DFT results

formula	space group	system	functional	remark	result
Ge4Se9	Pca2_1, #29	Sb on the Se site (Sb_Se), site 4a at 0.15 0.34 0.48	DD-RSH-CAM	-	(+/0) charge transition level above the VBM 1.13 eV; (+/0) charge transition level below the CBM 1.89 eV; (0/-) charge transition level above the VBM 2.01 eV; (0/-) charge transition level below the CBM 1.01 eV
wurtzite ZnSe	-	Zn-on-Se antisite (Zn_Se)	HSE06	-	(2+/+) charge transition level above the VBM 1.47 eV; (2+/+) charge transition level below the CBM 0.99 eV; (+/0) charge transition level above the VBM 1.61 eV; (+/0) charge transition level below the CBM 0.85 eV; (0/-) charge transition level above the VBM 2.17 eV; (0/-) charge transition level below the CBM 0.28 eV
beta-Ca3Al2N4	-	Ca-on-Al antisite (Ca_Al)	HSE06	further charges may be stable	(0/-) charge transition level above the VBM 0.94 eV; (0/-) charge transition level below the CBM 2.81 eV
Cu2CdSnS4	Pmn21	Cu on Cd's site	r²SCAN with HSE06 band edges	-	(0/-) charge transition level above the VBM 0.11 eV; (0/-) charge transition level below the CBM 1.02 eV
Ba2Si3O8	P2_1, #4	H interstitial (H_i)	r²SCAN with HSE06 band edges	-	(+/-) charge transition level above the VBM 4.19 eV; (+/-) charge transition level below the CBM 2.09 eV
PtSi3As2	P1, #1	Ge on the As site (Ge_As), site 1a at 0.44 0.69 0.31	r²SCAN with HSE06 band edges	-	(0/-) charge transition level above the VBM 0.01 eV; (0/-) charge transition level below the CBM 0.75 eV
Ba4B2ON4	Cmce	N on O's site	DD-RSH-CAM	-	(+/0) charge transition level above the VBM 1.38 eV; (+/0) charge transition level below the CBM 3.52 eV; (0/-) charge transition level above the VBM 2.60 eV; (0/-) charge transition level below the CBM 2.30 eV
AgGaTeSe	Cc	Si on Ga's site	DD-RSH-CAM	further charges may be stable	(+/-) charge transition level above the VBM 1.53 eV; (+/-) charge transition level below the CBM 0.11 eV
Mg2CdO3	P-3m1, #164	Cl on the O site (Cl_O), site 2d at 1/3 2/3 0.81	r²SCAN with HSE06 band edges	further charges may be stable	(+/0) charge transition level above the VBM 3.62 eV; (+/0) charge transition level below the CBM 0.03 eV
Sr3WN4	Pmn2_1, #31	native W interstitial (W_i)	HSE06	further charges may be stable	(4+/2+) charge transition level above the VBM 0.79 eV; (4+/2+) charge transition level below the CBM 2.34 eV; (2+/+) charge transition level above the VBM 1.88 eV; (2+/+) charge transition level below the CBM 1.25 eV; (+/0) charge transition level above the VBM 2.42 eV; (+/0) charge transition level below the CBM 0.71 eV
antiperovskite Sr3SnO	Pm-3m	F on O's site	HSE06	-	(+/0) charge transition level above the VBM 0.16 eV; (+/0) charge transition level below the CBM 0.00 eV
ZrSiO4	I4_1/amd, #141	Si-on-Zr antisite (Si_Zr)	DD-RSH-CAM	-	(0/-) charge transition level above the VBM 5.98 eV; (0/-) charge transition level below the CBM 2.04 eV; (-/2-) charge transition level above the VBM 6.28 eV; (-/2-) charge transition level below the CBM 1.74 eV